Compound  Symmetry  Case  Functional  Remark  Result
chalcopyrite CuGaTe2  I-42d  -  BEEF-vdW  -  cell volume per atom 29.0 Å³/atom
DyMn₂Si₂  I4/mmm  -  LDA+U  doubtful: the cell isn't fully relaxed  calculated VBM–CBM gap 0.00 eV
Au3VSe4  P-43m  -0.75% biaxial strain in the (110) plane  DSH  -  calculated minimum vertical band gap 1.856 eV
ordered Sr₀.₈Ba₀.₂O  I4/mmm  -  HSE06  -  calculated VBM–CBM gap 3.67 eV
TaPt₆Si₄  P6̄m2  -  PET-OMat-S (machine-learned potential)  -  G_VRH 40.87 GPa; VRH Young's modulus 114.5 GPa; stiffness matrix element C11 242.9 GPa; stiffness matrix element C12 173.4 GPa; stiffness matrix element C13 163.0 GPa; stiffness matrix element C33 244.1 GPa
LaScNi₂  Amm2  -  GAM  -  enthalpy of formation -0.16 eV/atom
ordered Hg₀.₅Mg₀.₅Se  Pmc2₁  under biaxial strain of +3.6% in the (001) plane  LDA (VWN)  -  calculated VBM–CBM gap 0.35 eV
Ga₂AsBi  R3m  -  revTPSS  -  near-Fermi-level density of states (DOS, window half-width ≈ 0.2 eV) 0.103 states/eV per atom
In₇Zn₂  P3̄1m  -  PET-OMat-S (machine-learned potential)  without LO-TO splitting  highest optical phonon frequency at Γ 128 cm⁻¹
CsCa2TaO5  Immm  on the lattice of RbCa2TaO5  r2SCAN+D3(BJ)-ATM  -  calculated minimum vertical band gap 3.837 eV
ordered Sn₀.₂₅Si₀.₇₅  Pmmn  under biaxial strain of -2.25% in the (010) plane  HSE06  -  cell volume per atom 22.6 Å³/atom
Ga₄NAs₂Bi  I4̄2m  -  GGA-PBEsol  -  enthalpy of formation -0.15 eV/atom
Hf3NbBi2P2  P3m1  -  PBEsol+DMFT  -  largest lasting magnetic moment of any d shell in the paramagnetic regime 0.123 Bohr magnetons; instantaneous d-shell moment (maximum over sites) 1.759 Bohr magnetons; quasiparticle mass enhancement factor m*/m_b 1.055
Rb₂AuCuSe₂  C2/m  -  MGGAC  -  calculated minimum vertical band gap 1.978 eV
In₂CoNiSb₂  R3m  under biaxial strain of -1% in the (101̄0) plane  HSE06  -  calculated VBM–CBM gap 0.00 eV
NiCo₃  Pmmm  -  MACE-MPA-0 (machine-learned potential)  -  bulk modulus B_0 215 GPa
Sc₆As₂PSe₃  C2/m  -1.2% [100] uniaxial strain  HSE03  -  near-Fermi-level density of states (DOS, window half-width ≈ 0.4 eV) 0.342 states/eV per atom; elastic strain energy 1.420 meV/atom; longitudinal stress in uniaxial tension (+) or compression (−) -1.888 GPa
MnGa  P213  at 15 GPa  SCAN  -  net spin moment 1.51 μ_B/atom
CuNb₂S₅O  P1  uniaxial [010] strain of +4.5%, laterally clamped  r²SCAN  -  softest optical mode frequency at q = 0 (negative if unstable) 87.37 cm⁻¹
PtPd2Zn  Pmmm  -  GGA-PBEsol  -  shear sound speed (polycrystalline) 1.938 km/s; Θ_D (elastic) 268.4 K
LaInOSe₂  P4/nmm  -  HSE06  -  enthalpy of formation -1.95 eV/atom
SrCaCdAsSb  Cmc21  -1% uniaxial strain along [100]  HSE06  -  cell volume per atom 29.6 Å³/atom
β-zirconium monosilicide  Cmcm  -  r²SCAN  -  bulk modulus B_0 149 GPa
Ta₅V₃W₂Ru₂  I4mm  -  r²SCAN  -  near-Fermi-level density of states (DOS, window half-width ≈ 0.4 eV) 0.624 states/eV per atom; ω_max(Γ) of the simulation cell 284.9 cm⁻¹; enthalpy of mixing ΔH_mix from the P4/mmm end members Ta₄WRu and V₄WRu 45.37 meV/atom